Within r2SCAN meta-GGA, orthorhombic IrSiSr (Cmce) is found to have a unscreened plasma energy of free electrons of 3.16 eV, a least unscreened plasma energy over polarisations of 0.82 eV, a lowest plasmon of 13.75 eV, a plasmonic quality −ε1/ε2 at 633 nm of 0.21, a sunlight absorbed by an opaque piece of 53 % and a daylight through a 10 nm film of 50 %.